Within r2SCAN, an O atom (bonded to 2 Ga and 1 Zn; 3.44 Å from the defect) at interstitial H (charge -1; as a hydroxyl; nearest metals Zn at 2.2 Å, Zn at 2.5 Å, Ga at 2.7 Å, Ga at 2.8 Å and Ga at 3.0 Å) in amorphous oxide of Ga and Zn in the atomic ratio 1:1 (remark: such values missed their lab check; a learned potential made the glass; metals trap two of the electrons; the sign means little, as η is near 1) is found to have an electric quadrupole coupling constant C_Q of the O-17 nucleus of -4.23 MHz and a quadrupolar asymmetry of 0.96. An O atom (bonded to 3 In at 2.05 to 2.07 Å) in amorphous oxide of In and Zn in the atomic ratio 5:1 (pristine structure from quench run 6) was studied in HSE06 on r2SCAN geometries (remark: such values missed their lab check; a learned potential made the glass), where its electric quadrupole coupling constant C_Q of the O-17 nucleus equals 5.44 MHz. Within HSE06 on r2SCAN geometries, an O atom (bonded to 4 In at 2.18 to 2.28 Å) (the lower in coupling of 2 such) in In₂O₃ in the amorphous phase (pristine structure from quench run 5) (remark: such values missed their lab check; a learned potential made the glass; the sign means little, as η is near 1) is found to have an electric quadrupole coupling constant C_Q of the O-17 nucleus of -2.38 MHz. Within HSE06 on r2SCAN geometries, an O atom (bonded to 2 In and 2 Zn; 2.65 Å from the defect) at an O vacancy (charge 0; the missing O was bonded to 3 In and 1 Zn; nearest metals In at 1.2 Å, In at 2.2 Å, In at 2.4 Å, Zn at 2.6 Å and In at 3.6 Å) in amorphous In-Zn oxide (In:Zn = 2:1) (remark: such values missed their lab check; a learned potential made the glass; it may ionize in a larger cell) is found to have an electric quadrupole coupling constant C_Q of the O-17 nucleus of 2.74 MHz. Within LAK on r2SCAN geometries, an O atom (bonded to 2 In and 1 Ga; 3.18 Å from the defect) at interstitial H (charge +1; as a hydroxyl; nearest metals In at 2.4 Å, In at 2.6 Å, Ga at 2.8 Å, In at 2.8 Å and In at 3.0 Å) in amorphous oxide of In and Ga in the atomic ratio 3:1 (remark: such values missed their lab check; a learned potential made the glass; includes a lasting rearrangement of the glass) is found to have an electric quadrupole coupling constant C_Q of the O-17 nucleus of 3.85 MHz. An O atom (bonded to 1 In, 1 Ga and 1 Zn; 2.99 Å from the defect) at an O vacancy with one H 2.7 Å away (charge -1; as H on metal; the missing O was bonded to 1 Ga and 2 Zn; the metals nearest to the vacant site are Ga at 1.4 Å, Zn at 1.8 Å, Ga at 2.9 Å, Zn at 3.4 Å and Ga at 3.7 Å) in InGaZnO₄ (amorphous, low density, 5.53 g/cm³) was studied in r2SCAN (remark: such values missed their lab check; a learned potential made the glass; metals trap two of the electrons, and in HSE06 such forms are almost never as stable as charge +1), where its electric quadrupole coupling constant C_Q of the O-17 nucleus equals 4.57 MHz and its quadrupolar asymmetry equals 0.10. Within LAK on r2SCAN geometries, an O atom (bonded to 2 Ga and 1 Zn; 3.13 Å from the defect) at interstitial H (charge -1; as a hydroxyl; nearest metals Ga at 2.3 Å, Zn at 2.5 Å, Ga at 2.7 Å, Zn at 2.8 Å and Ga at 2.9 Å) in amorphous oxide of Ga and Zn in the atomic ratio 2:1 (remark: such values missed their lab check; a learned potential made the glass; metals trap two of the electrons) is found to have an electric quadrupole coupling constant C_Q of the O-17 nucleus of 5.54 MHz. Within r2SCAN, an O atom (bonded to 1 Ga and 2 Zn; 3.38 Å from the defect) at an O vacancy (charge +2; the missing O was bonded to 4 Zn; nearest metals Zn at 2.4 Å, Zn at 2.5 Å, Zn at 2.7 Å, Zn at 2.8 Å and Zn at 3.2 Å) in amorphous oxide of Ga and Zn in the atomic ratio 1:2 (remark: such values missed their lab check; a learned potential made the glass) is found to have an electric quadrupole coupling constant C_Q of the O-17 nucleus of 4.95 MHz and a quadrupolar asymmetry of 0.65.